Simulation summary

According to DFT (PBEsol), a neutral vacancy on the P sublattice (VP) (site 3 of 3) in orthorhombic Ga₅AlP₃Sb₃ (No. 25) (24-atom cell) (remark: doubtful) has a net spin magnetisation per cell of 0.400 μB and a highest spin magnetic moment among all atomic sites of 0.034 μB. At the DFT (r2SCAN) level, a neutral vacancy on the P sublattice (VP) (site 5 of 5) in trigonal GaAl₅P₅As (No. 156) (48-atom cell) (remark: doubtful: the moment doesn't fit the electron count, so bands are partly filled on this k-mesh) shows a net spin magnetisation per cell of 0.778 μB and a highest spin magnetic moment among all atomic sites of 0.073 μB. At the DFT (r2SCAN) level, a Mg-for-In substitution (MgIn) (site 4 of 5) in orthorhombic In₅GaP₂Sb₄ (No. 25) (1 in 10) (remark: doubtful) shows a net spin magnetisation per cell of 0.254 μB and a highest spin magnetic moment among all atomic sites of 0.055 μB. At the rVV10 level, F substituting for O (site 1 of 3) in IrS2O8 (C2/m) (1 in 24) shows a net spin magnetisation per cell of 2 μB and a highest spin magnetic moment among all atomic sites of 0.428 μB. According to r2SCAN+D3(BJ), a neutral vacancy on the As sublattice (VAs) (next to 3 Al and 1 Ga) in monoclinic ordered Al₀.₈Ga₀.₂P₀.₆As₀.₄ (No. 8) (30-atom cell) has a net spin magnetisation per cell of 1 μB and a highest spin magnetic moment among all atomic sites of 0.165 μB. At the PBEsol+D3(BJ) level, a Se-for-Ga substitution (SeGa) in 2H-GaP (1 in 24) shows a net spin magnetisation per cell of 1 μB and a highest spin magnetic moment among all atomic sites of 0.125 μB. According to DFT (r2SCAN), a Bi-for-S substitution (BiS) in hexagonal CsGdS₂ (No. 194) (1 in 16) (remark: doubtful: the run may have ended in a false, metastable or unconverged electronic or spin state) has a net spin magnetisation per cell of 57 μB. According to DFT (PBEsol), an In-for-Ag substitution (InAg) in monoclinic RhCo₃PtAg (No. 8) (1 in 6) (remark: doubtful) has a net spin magnetisation per cell of 37.55 μB. At the MVS level, a Nb-for-Si substitution (NbSi) (6-fold site) in gamma-Si₃N₄ (16.7% Nb) shows a net spin magnetisation per cell of 0.987 μB and a highest spin magnetic moment among all atomic sites of 0.709 μB. At the BEEF-vdW level, a Ca-for-Sc substitution (CaSc) in ScAlO₃ perovskite (1 in 8) (remark: doubtful: the moment doesn't fit the electron count, so bands are partly filled on this k-mesh) shows a net spin magnetisation per cell of 0.550 μB and a highest spin magnetic moment among all atomic sites of 0.066 μB. According to MVS, Pd substituting for Ca in Ca2Al2O5 (Ima2) (6.25% Pd) has a net spin magnetisation per cell of 2.044 μB and a highest spin magnetic moment among all atomic sites of 1.454 μB. According to DFT (r2SCAN), an As-for-O substitution (AsO) (5-fold site) in high-temperature hexagonal BaAl₂O₄ (1 in 24) has a net spin magnetisation per cell of 1 μB and a highest spin magnetic moment among all atomic sites of 0.389 μB. At the DFT (PBEsol) level, a neutral Bi-on-S antisite in KBiS2 (P-3m1) (36-atom cell) (remark: doubtful) shows a net spin magnetisation per cell of 1 μB. At the rVV10+U level, a Pa-for-U substitution (PaU) in rhombohedral Ba₃UAgS₆ (No. 167) (1 in 4) shows a net spin magnetisation per cell of 3 μB and a highest spin magnetic moment among all atomic sites of 1.325 μB. According to DFT (r2SCAN), a Mg-for-Zn substitution (MgZn) in rhombohedral Ca₃ZnMnO₆ (No. 167) (1 in 4) (remark: not the ground state) has a net spin magnetisation per cell of 12 μB and a highest spin magnetic moment among all atomic sites of 2.609 μB. At the DFT (r2SCAN) level, a Ti-for-In substitution (TiIn) in corundum-type In₂S₃ (1 in 16) (remark: doubtful: the run may have ended in a false, metastable or unconverged electronic or spin state) shows a net spin magnetisation per cell of 0.926 μB and a highest spin magnetic moment among all atomic sites of 0.741 μB.